Simulation summary

r2SCAN on r2SCAN+rVV10 geometries predicts that a freestanding (100)-oriented nonpolar Pbcn Hf0.5Zr0.5O2 thin film with a thickness of 6 cation layers (Miller indices referred to a 4.9 × 5.7 × 5.2 Å cell, alternating Hf and Zr planes, under +3% biaxial strain, clean surfaces) (remark: not checked against measurements) has a surface energy (mean of both faces, relative to the equally strained crystal) of 1.76 J/m2, an energy relative to the bulk monoclinic (P21/c) phase without strain of 707.1 meV per cation, an energy of the equally strained crystal that it was cut from relative to the bulk monoclinic (P21/c) phase without strain of 130.6 meV per cation and a magnitude of the difference between its faces' vacuum levels of 0.00 eV.
HSE06 on r2SCAN+rVV10 geometries gives a freestanding ZrO2 membrane with (100) faces and 6 cation layers, derived from the monoclinic P21/c polymorph (adsorbate density 2 HCl/28 Å² on each face) (remark: not checked against measurements) a surface energy (mean of both faces, relative to the crystal and free HCl at 0 K) of -0.11 J/m2, an energy relative to the bulk monoclinic (P21/c) phase and free HCl at 0 K of -31.4 meV per cation and an energy change from the bare film (per HCl taken up, negative if favorable) of -1.498 eV.
one-shot HSE06 on r2SCAN+rVV10 orbitals and geometries predicts that a free-standing (100) slab of antipolar orthorhombic (Pbca) HfO2 with 6 cation layers (2 adsorbed HF per face per 26 Å² surface unit cell, indices based on a 10.0 × 5.2 × 5.0 Å unit cell) (remark: not checked against measurements) has a surface energy (mean of both faces, relative to the crystal and free HF at 0 K) of -0.81 J/m2, an energy relative to the bulk monoclinic (P21/c) phase and free HF at 0 K of -164.4 meV per cation, an energy of the crystal that it was cut from relative to the bulk monoclinic (P21/c) phase of 56.9 meV per cation and an energy change from the bare film (per HF taken up, negative if favorable) of -2.270 eV.